DFT results

Calculations on gaseous GaC4H12NO, the monomer of Ga2(C2H6NO)2(Me)4 (C2H6NO has SMILES CN(C)[O-]) (from the crystal with space group P21/c, 2 formula units per primitive cell) with rev-vdW-DF2 yield a dipole moment of 2.33 D.